DFT results

Formula	Case	Method	Remark	Minimum nonbonded Ga(ads)···Cl(surf) distance [Å]
GaMe3 adsorbed on β-Si3N4(0001) with 6.0 Cl and 6.0 NH per nm²	molecular adsorbate, areal density 0.67 nm⁻²	r²SCAN+rVV10	at best metastable, as a reacted form is lower in r2SCAN+rVV10	3.73